Calculated properties

Crystal; Symmetry; System; Method; Remark; Result
Rh4Zn3Sb (100) surface; I4/mmm; film 6.5 angstroms in thickness; PBEsol; -; surface energy σ 1.67 J/m2
Hf3ZrRe8; P3m1; -; AM05; doubtful: it includes the strain energy of another functional's geometry; E_f -0.37 eV atom⁻¹
MgCo; Fd-3m; neutral Mg vacancy, 24-atom cell, Co-rich; TM; doubtful: it includes the strain energy of another functional's geometry; formation energy 2.20 eV
Sc2MnGe2 (100) surface; P4/mbm; film 13.0 angstroms in thickness; PBEsol; not the ground state; net magnetic moment μ 0.58 μB/atom
Nb10Mo (001) surface; C2/m; film 6.2 angstroms in thickness; HSE06; -; calculated bandgap energy 0.00 eV
PtPdNi2; -; (11-20)-oriented slab, thickness ≈ 8 Å; PBEsol; -; "electronic DOS in a window of about ±0.2 eV centered on the Fermi energy 1.635 states/eV per atom; spin polarization P close to the Fermi level -66.26 %; largest atomic spin magnetic moment 0.926 μ_B"
K2Li4SbAs; Pmm2; -; LDA; -; "longitudinal wave velocity of the polycrystalline aggregate 3.951 km s⁻¹; shear sound speed (polycrystalline) 2.356 km s⁻¹; Debye temperature from elastic constants 271.4 K"
Ru2Si; -; (010)-oriented slab, thickness ≈ 8 Å; r2SCAN; -; work function φ 4.78 eV
Ru3CuAl4; P4/mmm; -; HSE06; -; "electronic DOS in a window of about ±0.4 eV centered on the Fermi energy 0.236 states/eV per atom; Voigt–Reuss–Hill shear modulus 114.7 GPa; isotropic Young's modulus in the Voigt–Reuss–Hill (VRH) scheme 287.3 GPa; elastic constant C11 364.6 GPa; elastic constant C12 105.5 GPa; elastic constant C13 121.6 GPa"
Y3TaPd12; P4/mmm; -; r2SCAN+SOC; -; electronic DOS in a window of about ±0.4 eV centered on the Fermi energy 0.262 states/eV per atom
YRh4Ge2 (001) surface; P4_2/mnm; film 3.8 angstroms in thickness; HISS; -; calculated bandgap energy 0.00 eV
trirutile-type nickel tantalate; -; point defect Bi_{Ta}, 1 of 8 replaced; r2SCAN; -; "total magnetization of the cell 8 μ_B; largest atomic spin magnetic moment 1.689 μ_B"
MgLa2Al; P4/mmm; point defect Zn_{Al}, 1 of 8 replaced; HSE06; doubtful: it includes the strain energy of another functional's geometry; substitution energy E_sub 0.16 eV
SnPbGe4Si10; Amm2; -; HSE06; -; calculated bandgap energy 0.97 eV
Ba2Sr2Bi2S; I4/mmm; -; DD-r2SCANH; -; calculated bandgap energy 1.34 eV
InGaAs2 (110) surface; Amm2; film 8.7 angstroms in thickness; HSE06; -; electronic DOS in a window of about ±0.2 eV centered on the Fermi energy 0.228 states/eV per atom
Y5Cu4Al; P4/mmm; -; MACE-MPA-0 (machine-learned potential); -; E_f -0.28 eV atom⁻¹
Hf2TaNbGe2 (100) surface; Immm; film 7.6 angstroms in thickness; r2SCAN+SOC; doubtful: it includes the strain energy of another functional's geometry; surface energy σ 2.47 J/m2
NiTeS; P3m1; 2D sheet, 1-layer-thick film; LDA (VWN); -; electronic DOS in a window of about ±0.2 eV centered on the Fermi energy 0.652 states/eV per atom
Co5Ni2; -; (001) film, about 11 Å thick ({210} on the underlying cubic axes), with Ru for the outermost Co; HSE06; -; calculated bandgap energy 0.00 eV
TaNbFe6; P4/mmm; -; PBEsol; -; "electronic DOS in a window of about ±0.4 eV centered on the Fermi energy 1.216 states/eV per atom; spin polarization P close to the Fermi level -32.83 %; largest atomic spin magnetic moment 1.026 μ_B; magnetocrystalline anisotropy per atom (positive favours an easy axis over an easy plane) -0.016 meV/atom; magnetocrystalline anisotropy constant K (K > 0 for an easy axis) -0.217 MJ/m³; orbital magnetic moment μL of the most magnetic species 0.044 μ_B"
CrIr3; Pm-3m; -; PBEsol; -; "elastic constant C44 288.3 GPa; largest atomic spin magnetic moment 1.581 μ_B; ν (Hill average) 0.219; longitudinal wave velocity of the polycrystalline aggregate 5.873 km s⁻¹; shear sound speed (polycrystalline) 3.521 km s⁻¹; Debye temperature from elastic constants 487.5 K"
Li2TeI6; R-3; -; r2SCAN+D3(BJ); -; calculated direct gap Eg,dir 2.211 eV
In2S3 (indium sulfide); R-3c; (10-10) slab, film 5.7 angstroms in thickness; PBEsol+D3(BJ); doubtful: it includes the strain energy of another functional's geometry; surface energy σ 0.76 J/m2